We ran DFT-r2SCAN on an O atom (neighbours Ga at 1.87 Å (which has 4 O), Zn at 1.94 Å (3 O), In at 2.11 Å (4 O); 2.48 Å from the defect) at an O vacancy holding one H (charge 0; as H on metal; the missing O was bonded to 2 In and 2 Zn; nearest metals Zn at 1.7 Å, Zn at 1.7 Å, In at 2.7 Å, Ga at 3.0 Å and In at 3.2 Å) in amorphous InGaZnO4 (cooled at 270 K/ps) (remark: not checked against measurements; a learned potential made the glass; the structure isn't a minimum in HSE06; it may ionize in a larger cell; this form is never the stable one in HSE06) and found that its isotropic ¹⁷O hyperfine coupling is -49.0 MHz, its principal ¹⁷O hyperfine value (smallest in size) is -36.5 MHz, its principal ¹⁷O hyperfine value (middle in size) is -36.8 MHz and its principal ¹⁷O hyperfine value (largest in size) is -73.7 MHz.